A neutral Cu vacancy in Ca3Cu2Zn2Sb4 (space group P-3m1) (44-atom cell) was studied in PBEsol, where its density of electronic states g(E) within roughly 0.4 eV on either side of the Fermi level equals 0.121 states/eV per atom.
W substituting for Nb (14-fold site) in Nb8V (space group I4/mmm) (6.25% W) was studied in HSE06, where its density of electronic states g(E) within roughly 0.4 eV on either side of the Fermi level equals 1.109 states/eV per atom.
Within PBEsol, an O substitutional on C (site 3 of 5) in HfZr3MoC5 (space group No. 160) (1-in-15 replacement) is found to have a density of electronic states g(E) within roughly 0.4 eV on either side of the Fermi level of 0.257 states/eV per atom.
A neutral Co vacancy (6-fold site) in Zr4Co7Ge3Si3 (space group R3m) (34-atom cell) was studied in r2SCAN (remark: doubtful: the average over energy may be far from the value at the Fermi level itself, and can even change the other way), where its density of electronic states g(E) within roughly 0.4 eV on either side of the Fermi level equals 0.469 states/eV per atom.
A Hg substitutional on Tl in Y3Tl (space group No. 166) ((111)-oriented, in-plane biaxial strain of +0.75%, 1 of 9 sites doped) was studied in PBEsol, where its density of electronic states g(E) within roughly 0.4 eV on either side of the Fermi level equals 1.234 states/eV per atom.
Sn substituting for Ga (site 5 of 5) in Ga5AlN3As3 (space group P3m1) (1 in 15) was studied in LAK, where its density of electronic states g(E) within roughly 0.4 eV on either side of the Fermi level equals 0.079 states/eV per atom.
In substituting for Sn in Ca6Sn2NS (space group Fm-3m) (1 in 8) was studied in PBEsol, where its density of electronic states g(E) within roughly 0.4 eV on either side of the Fermi level equals 0.490 states/eV per atom.
Within vdW-DF2, a Ru substitutional on Co in Sc4CoAl3 (space group No. 123) (1-in-4 replacement) is found to have a density of electronic states g(E) within roughly 0.4 eV on either side of the Fermi level of 0.499 states/eV per atom, a near-EF spin polarization of 9.79 %, a total spin magnetic moment of the cell of 1.869 μB and a largest atomic spin magnetic moment of 0.906 μB.
A neutral W-on-vanadium antisite in VW4CN4 (space group No. 156) (40-atom supercell) was studied in r2SCAN (remark: doubtful: the cells may differ in a second way, such as a distortion that only some of them made, so their differences needn't come from the stated change), where its density of electronic states g(E) within roughly 0.4 eV on either side of the Fermi level equals 0.385 states/eV per atom.
Within HSE06, Ba3Pt7Cu2 (space group No. 166) is found to have a density of electronic states g(E) within roughly 0.4 eV on either side of the Fermi level of 0.267 states/eV per atom.
Within optB86b-vdW, Mg12In3Bi (space group No. 123) (remark: doubtful) is found to have a density of electronic states g(E) within roughly 0.4 eV on either side of the Fermi level of 0.385 states/eV per atom.
Hf3VCo4Si4 (space group No. 6) was studied in PBEsol, where its density of electronic states g(E) within roughly 0.4 eV on either side of the Fermi level equals 0.715 states/eV per atom and its energy relative to the composition-weighted average of HfCoSi and VCoSi in their Pnma forms equals 15.66 meV per atom.